Calculated properties

| compound | space group | case | method | remark | result |
|---|---|---|---|---|---|
| interstitial diffusion of O along the (110) twin boundary of MnP-type NiSi | - | - | DFT (r2SCAN) | not checked against measurements; some host atoms leave their sites in the lowest form | migration barrier along [001] 1.21 eV; migration barrier along [11̄0] 1.21 eV; excess migration barrier over bulk for the easiest direction 0.64 eV; migration barrier in the easiest direction minus the bulk's, plus the segregation energy -0.12 eV |
| diffusion of the pair of substitutional Co and a vacancy on Si sites in bulk C54 TiSi2 | - | - | DFT (PBEsol) | not checked against measurements | migration energy (E_m) 0.78 eV |
| diffusion of the interstitial H along the coincidence interface of Al-terminated θ-CuAl2(001) with N-terminated WC-type TaN(0001) | - | domain-matched at 3:15 surface unit cells, 15° twist, TaN carrying strains of 0.1% and -3.7% | DFT (PBEsol) | the same calculation in r2SCAN missed its lab check; an idealized interface | migration barrier along [010] 0.74 eV; migration barrier along [1̄00] 0.74 eV; excess migration barrier over bulk for the easiest direction 0.73 eV; migration barrier in the easiest direction minus the bulk's, plus the segregation energy 0.21 eV |
| vanadium aluminum carbide | P6₃/mmc | migration of the Cr interstitial | DFT (r2SCAN) | not checked against measurements | in-plane migration barrier, (001) plane 0.48 eV; upper bound on the barrier to 3D long-range migration, E_m 4.59 eV; highest saddle-point energy along the Cr diffusion path relative to bulk Cr 4.69 eV |
| diffusion of the pair of substitutional Ti and a vacancy on Rh sites along the Σ5 (310)[001] symmetric tilt grain boundary in CsCl-type RhAl | - | - | DFT (r2SCAN) | not checked against measurements | migration barrier along [001] 1.52 eV |
| diffusion of the interstitial O along the (114)[1-10] symmetric tilt grain boundary in C11b MoSi2 | - | - | RPBE | not checked against measurements | migration barrier along [11̄0] 1.58 eV; migration barrier along [221̄] 1.86 eV; excess migration barrier over bulk for the easiest direction 0.77 eV; migration barrier in the easiest direction minus the bulk's, plus the segregation energy -1.74 eV |
| N3 Nb4 | I4/mmm | vacancy-assisted Zr migration, Nb-site substitutional–vacancy pair, vacancy also on the Nb site | optB86b-vdW on r2SCAN geometries | not checked against measurements; activation energies built on it missed their lab check | in-plane migration barrier, (001) plane 3.86 eV; upper bound on the barrier to 3D long-range migration, E_m 4.43 eV; highest saddle-point energy for solute jumps, relative to the most stable solute–vacancy pair 2.87 eV |
| titanium monosilicide | Pnma | vacancy-assisted Cu migration, substituting for Ti, with an Ti vacancy partner, cell setting b < c < a | DFT (r2SCAN) | not checked against measurements; activation energies built on it missed their lab check | migration energy along [010] 3.15 eV; upper bound on the barrier to 3D long-range migration, E_m 3.64 eV; highest saddle-point energy for solute jumps, relative to the most stable solute–vacancy pair 1.11 eV |
| diffusion of the O self-interstitial along the (210) twin boundary in monoclinic HfO2 | - | net charge -2 e | DFT (r2SCAN) | this method missed its lab check; no finite-size charge correction; the two grains differ in potential | migration barrier along [001] 1.11 eV; in-plane migration barrier perpendicular to [001] 1.86 eV; excess migration barrier over bulk for the easiest direction 0.89 eV |
| IrAl | Pm-3m | Sb migration by the vacancy mechanism, on Ir's site, paired with a vacancy of Ir | DFT (r2SCAN) | not checked against measurements; the ideal crystal is unstable in this method; an upper bound; activation energies built on it missed their lab check | migration barrier in all three dimensions 4.25 eV; highest saddle-point energy for solute jumps, relative to the most stable solute–vacancy pair 1.13 eV |
| hafnium diboride | P6/mmm | vacancy-assisted Al migration, Hf-site substitutional–vacancy pair, vacancy also on the Hf site | DFT (r2SCAN) | not checked against measurements; an upper bound; a lower path may be missing; activation energies built on it missed their lab check | in-plane migration barrier, (001) plane 5.38 eV; upper bound on the barrier to 3D long-range migration, E_m 8.99 eV; highest saddle-point energy for solute jumps, relative to the most stable solute–vacancy pair 1.05 eV |
| ZrC | Fm-3m | Cd migration by the interstitial mechanism | RPBE on r2SCAN geometries | not checked against measurements | migration barrier in all three dimensions 3.05 eV; highest saddle-point energy along the Cd diffusion path relative to bulk Cd 10.79 eV; relative energy of the true interstitial configuration, referenced to the most stable configuration with the atom on a host site 1.97 eV; direct interstitial hopping barrier (no intermediate substitutional configuration) 1.08 eV |